## V₂ZnSe₄ (C2/m, #12), under biaxial strain of +0.5% in the (001) plane
PBEsol results
cell volume per atom: 18 Å³/atom

## γ-AlTi
PBEsol results
cell volume per atom: 16 Å³/atom